With r2SCAN, we obtain for Mn2RuAl2Ga (space group I4mm) a density of states within about 0.4 eV of the Fermi level of 0.457 states/eV per atom, a spin polarisation near the Fermi level of -27.66 %, a highest zone-centre vibration of the computed cell of 382.6 cm⁻¹ and a largest spin moment on one atom of 3.262 μB.
Calculations on NiGe (space group P4/nmm) (-4.5% biaxial strain in the (110) plane, other dimensions held) with PBEsol yield a lowest optical phonon at the zone centre (negative if imaginary) of 128.2 cm⁻¹.
Calculations on Sc2AsS (space group P63/mmc) with HISS yield a density of states within about 0.2 eV of the Fermi level of 0.379 states/eV per atom.
Calculations on tetragonal BeAg2SnSe4 (space group I-4) with PBEsol yield a hole mass (harmonic mean over directions) of 0.183 m_e.
Calculations on tetragonal RbBa2SbO (space group P4/mmm) with MS1 yield a mean electron mass of 0.18 electron masses.
With MS2, we obtain for BaCu2Al (space group R-3m) a density of states within about 0.2 eV of the Fermi level of 0.536 states/eV per atom and a mean Fermi velocity of 5.581 10⁵ m/s.
With PBEsol, we obtain for orthorhombic Mg4MnSe2Te3 (space group Imm2) (remark: not the ground state) an energy of formation of -0.78 eV per atom.
Calculations on CaZrPt2 (space group P4/mmm) with AM05 (remark: doubtful) yield a density of states within about 0.2 eV of the Fermi level of 0.562 states/eV per atom and a mean Fermi velocity of 5.146 10⁵ m/s.
With HSE06+D3, we obtain for monoclinic HfZr2Se5S (space group Cm) an energy of mixing from HfZr2Se6 and HfZr2S6 in the P-31m structure of 0.868 meV/atom.
With SCAN+rVV10, we obtain for rhombohedral K4ZnBiSb (space group R3m) a volume of 42.6 Å³ per atom.
Calculations on orthorhombic CsK2Br3 (space group Immm) with revM06 yield a calculated smallest direct gap of 6.717 eV.
Calculations on chalcopyrite BeSiN2 (space group I-42d) with GW (G0W0 from r²SCAN) yield a calculated band gap of 5.36 eV.